First-principles data

Q: What does r²SCAN on r²SCAN+rVV10 geometries give for a surface Hf atom (bonded to 6 O, and to N of the adsorbate; 3.3 Å below the adsorbate-free surface's top heavy atom) beside intact adsorbed 1,2,4-triazole on a-HfO$_2$ with OH coverage of 6.7 nm⁻² (0.84 nm⁻² coverage) (remark: one small patch, and a learned potential made the glass)?
A: The ground-state partial charge on Hf from Bader analysis is 2.63 e and the Bader atomic charge q(Hf) in the core-hole final state, hole charge counted is 2.77 e.

Task: estimate the r²SCAN on r²SCAN+rVV10 geometries result for a Hf atom (bonded to 4 Br, and to N of the surface) of intact adsorbed HfBr4 on β-Si$_3$N$_4$ (0001) with surface densities of 6.0 nm⁻² for NH$_2$ and 6.0 nm⁻² for NH (0.67 nm⁻² coverage) (remark: less sure, as electrons probably drifted into a level that the hole pulls down).
Answer: Bader atomic charge q(Hf) in the core-hole final state, hole charge counted 2.16 e and core-hole-induced increase in the adsorbate's Bader electron count (overestimates CT) 0.28

Q: What does r²SCAN on r²SCAN+rVV10 geometries give for a Hf atom (in C8H21HfO4; bonded to 4 O, and to 2 O of the surface) of reacted Hf(OEt)4 (turned into C8H21HfO4 (with H from the slab, on O)) on α-cristobalite SiO$_2$(101) slab with single (Q3) silanols at a coverage of 4.9 nm⁻² (0.61 nm⁻² coverage) (remark: other products may be lower)?
A: The ground-state partial charge on Hf from Bader analysis is 2.64 e, the Bader atomic charge q(Hf) in the core-hole final state, hole charge counted is 2.80 e and the core-hole-induced increase in the adsorbate's Bader electron count (overestimates CT) is 0.21.

Task: estimate the r²SCAN on r²SCAN+rVV10 geometries result for a Hf atom (bonded to 4 Cl, and to 2 O of the surface) of intact adsorbed HfCl4 on a-InGaZnO$_4$ with OH coverage of 6.9 nm⁻² (0.86 nm⁻² coverage) (remark: one small patch, and a learned potential made the glass; the surface is metastable, as it has a lower form; a bond of the surface opens).
Answer: ground-state partial charge on Hf from Bader analysis 2.51 e, Bader atomic charge q(Hf) in the core-hole final state, hole charge counted 2.54 e and core-hole-induced increase in the adsorbate's Bader electron count (overestimates CT) 0.37

Q: What does DFT (r2SCAN) give for a Hf atom (bonded to 7 O at 2.04 to 2.40 Å; 3.0 Å into the orthorhombic Hf0.5Zr0.5O2 from the electrode's outer plane that the polarization points away from) in a stack of W(001)/o-Hf$_{0.5}$Zr$_{0.5}$O$_2$/W(001) heterostructure with excess O at an areal density of 6.0 nm⁻² (remark: one small model of the interface; the stack has a lower, rebuilt form)?
A: The Bader partial charge q of hafnium (ground state) is 2.72 e and the number of electrons gained by the core-ionized atom in bands within ~1 eV of E$_F$ is 0.25.

Q: What does r²SCAN on r²SCAN+rVV10 geometries give for a Hf atom (bonded to 4 O, and to O of the surface) of intact adsorbed Hf(OMe)4 on Si(100)-(2×1) with every dimer capped by one OH and one H, the OH groups aligned on one side of the row (0.85 nm⁻² coverage)?
A: The ground-state partial charge on Hf from Bader analysis is 2.59 e, the Bader atomic charge q(Hf) in the core-hole final state, hole charge counted is 2.73 e and the core-hole-induced increase in the adsorbate's Bader electron count (overestimates CT) is 0.15.